DFT results

Pt2CuB (space group P-3m1)
functional: SevenNet-0 (machine-learned potential)
remark: doubtful: it relaxed to a cell whose proportions differ from the given one's by over 8%
V/N: 13 Å3/atom

beta1-Ni₃Si, +1% [110] uniaxial strain
functional: HSE03
V/N: 10 Å3/atom